Calculated properties

P substituting for Ir at the Σ5 (310)[001] symmetric tilt grain boundary in CsCl-type IrAl (one solute atom per 0.85 nm²) was studied in DFT (PBEsol) (remark: not checked against measurements; the solute relaxes over 1 Å off that site), where its E_seg at the most stable segregation site, relative to a substitutional site in bulk IrAl (negative if bound) equals -1.93 eV.